Simulation summary

Pt2AuAg3 (space group P-3m1), (0001) face, 7.1-Å-thick slab by DFT-PBEsol => electronic density of states near the Fermi level (within about 0.2 eV) 0.404 states/eV per atom
La6NSe3S2 (space group C2/m), (010) surface, 18.4 Å film by DFT-r2SCAN => work function 2.5 eV
V4MoMn5 (space group P4/mmm), (110) surface, 4.0 Å film by DFT-PBEsol (remark: doubtful) => electronic density of states near the Fermi level (within about 0.2 eV) 1.198 states/eV per atom
anti-ThCr2Si2-type La2BiO2, Na incorporated on the La sublattice (NaLa), substitution level 1/10 by DFT-r2SCAN => unit cell dimension a 4.089 angstrom, cell length c 14.88 angstrom, ⟨d_NN⟩ (dopant site, 4-fold coordination) 2.365 angstrom, relative change in volume per atom 5.145 %